Simulation summary

Crystal	Space group	Case	Method	Remark	Result
delafossite CuScO2	R-3m, no. 166	-	r²SCAN, of the electrons alone, at long wavelengths	-	birefringence 0.192; refractive index 2.352
SrCaTiO4	I4mm	-	r2SCAN meta-GGA	or more	maximum directional electron effective mass 50 m_e
Ba2RuH6	Fm-3m	-	r2SCAN meta-GGA	-	E_f -0.67 eV atom⁻¹
F4 O1 Tl1 V1	P2_1/c, no. 14	-	HSE06 hybrid DFT	-	calculated smallest valence-to-conduction band separation at the same k-point 3.46 eV; bandgap calculated with spin–orbit coupling (SOC) 3.42 eV
Ge1 Na2 S4 Zn1	I-4, no. 82	-	r²SCAN+rVV10	-	E_f -0.98 eV atom⁻¹
Cs2 Hg1 S2	I4/mmm, no. 139	-	G0W0 with spin-orbit coupling	-	calculated bandgap energy 4.13 eV
AgLuS2	R-3m	-	r²SCAN+rVV10	-	calculated density 7.08 g cm⁻³; ΔE vs. competing phases 22 meV/atom; E_coh 4.97 eV atom⁻¹
H2O	Pca21	-	a switching path (energies and Berry phases in r²SCAN+rVV10)	-	ideal switching field 55.0 MV/cm
Tl2BaTe4	I422	-	HSE06 hybrid DFT	-	calculated bandgap energy 0.13 eV
Nb1 S2 Sb1	R-3m, no. 166	wavelength: 633, thickness: 10	r2SCAN meta-GGA	-	CIELAB chroma 6; total solar absorptance of a smooth, flat surface 32 %; light transmittance τ_v of a layer of thickness 10 nm under daylight illumination 32 %; energy width of the hyperbolic regime 0.00 eV; reflectance contrast between polarisations at 633 nm 21 points
Pb2 S4 Sb1 Tl1	Cm, no. 8	-	r2SCAN meta-GGA	-	calculated density 6.57 g cm⁻³; ΔE vs. competing phases 23 meV/atom; E_coh 3.28 eV atom⁻¹
L-SbOF	Pnma	-	r²SCAN+D4	-	calculated smallest valence-to-conduction band separation at the same k-point 3.91 eV